Computed values

PBE+D3(BJ) gives a sheet of Hf2ZrS6 [C2/m] (1 layer) a cleavage energy E_cl of 0.4 J m-2.

SCAN predicts that Al substituting for Si (site 1 of 2) in TaTi3Si4 [Pmmm] (1 in 16) (remark: doubtful: it includes the strain energy of another functional's geometry) has a substitutional energy of 0.2 eV.

DFT-PBEsol gives an AuCuSn2(10-10) slab [#164] (14.7 Å film) a work function φ of 4.3 eV.

Experiment gives W (Im-3m) a mean surface energy of 3 J/m². PW91 predicts that the (110) surface of W [Im-3m] (8.9 Å film) (remark: doubtful: it includes the strain energy of another functional's geometry) has a specific surface energy of 3.3 J m-2.